First-principles data

| crystal | system | theory | remark | E_des of the etch product [eV] |
|---|---|---|---|---|
| ZnF₂(110) | reaction Zn(acnac)2* → Zn vacancy + Zn(acnac)2(g) (acnac = 4-iminopent-2-en-2-olate) at a top Zn atom (originally bonded to 5 F), 1.65 nm² cell | rev-vdW-DF2//r²SCAN+rVV10 | not checked against measurements; a state may be metastable | 2.27 |
| CoCl₂(10-14) plus one CoCl₂ unit | reaction Co(NH3)2* + 2 Cl* → CoCl2(NH3)2(g) at the added Co atom (originally bonded to 4 Cl), 1.49 nm² cell | ωB97M-V//r²SCAN+rVV10 | not checked against measurements; another spin state is close in energy | 1.86 |
| fivefold-coordinated site on GaF₃(01-12) | reaction Ga(C2H5)2* + F* → Ga vacancy + GaF(C2H5)2(g) at a top Ga atom (originally bonded to 5 F), 2.01 nm² cell | r²SCAN+rVV10 | not checked against measurements; a state may be metastable | 2.79 |
| fluorinated m-ZrO₂(-111) with 18.0 F/nm² | reaction Zr(NMe2)2* + 2 F* → Zr vacancy + ZrF2(NMe2)2(g) at a top Zr atom (originally bonded to 6 F; already out on the surface, 6.4 Å from its lattice site), in a rebuilt form of the surface, 1.33 nm² cell | HSE06-D3(BJ)//r²SCAN+rVV10 | not checked against measurements; includes a rearrangement of the surface; the surface has many rebuilt forms, and lower ones may exist; the surface is metastable, as it has a lower form | 3.05 |
| LaCl₃(10-10) | reaction La(SMe2)* + 3 Cl* → La vacancy + LaCl3(SMe2)(g) at a top La atom (originally bonded to 8 Cl), 1.96 nm² cell | r²SCAN+rVV10 | not checked against measurements | 4.84 |
| SnF4(001) | reaction Sn(CH3CN)2* + 4 F* → Sn vacancy + SnF4(CH3CN)2(g) at a top Sn atom (originally bonded to 6 F), 1.65 nm² cell | rev-vdW-DF2//r²SCAN+rVV10 | not checked against measurements; a state may be metastable | 3.75 |
| chlorinated monoclinic HfO2(-111), with 9.2 Cl per nm² | reaction Hf(OH)4* → Hf vacancy + Hf(OH)4(g) at a top Hf atom (originally bonded to 4 O and 3 Cl), 1.31 nm² cell | RPBE//r²SCAN+rVV10 | not checked against measurements; a state may be metastable; includes the strain of a crowded layer; may include a rearrangement of the surface | 1.88 |
| α-AlF₃(01-12) at its sixfold-coordinated site | reaction Al(PMe3)2* + 3 F* → Al vacancy + AlF3(PMe3)2(g) at a top Al atom (originally bonded to 6 F), 1.92 nm² cell | RPBE//r²SCAN+rVV10 | not checked against measurements; a state may be metastable | 1.18 |
| CuCl₂(001) | reaction Cu(tfac)* + Cl* → Cu vacancy + CuCl(tfac)(g) (tfac = trifluoroacetylacetonate) at a top Cu atom (originally bonded to 4 Cl), 1.67 nm² cell | RPBE//r²SCAN+rVV10 | not checked against measurements; a lower magnetic state may exist; its electronic state is in doubt | -0.05 |
| glassy HfOF₂ | reaction HfI2* + 2 F* → Hf vacancy + HfF2I2(g) at a top Hf atom (originally bonded to 6 F), 1.39 nm² cell | RPBE//r²SCAN+rVV10 | not checked against measurements; a state may be metastable; one site of one small amorphous model | -0.09 |
| fivefold-coordinated site on ScF₃(100) | reaction Sc(C2H5)3* → Sc vacancy + Sc(C2H5)3(g) at a top Sc atom (originally bonded to 5 F), 1.62 nm² cell | ωB97M-V//r²SCAN+rVV10 | not checked against measurements; includes a rearrangement of the surface; the vacancy's form may be peculiar to r2SCAN+rVV10 | 4.81 |
| amorphous ZrF4 | reaction Zr(py)2* + 4 F* → Zr vacancy + ZrF4(py)2(g) (py = pyridine) at a top Zr atom (originally bonded to 6 F), 1.39 nm² cell | HSE06-D3(BJ)//r²SCAN+rVV10 | not checked against measurements; one site of one small amorphous model | 3.84 |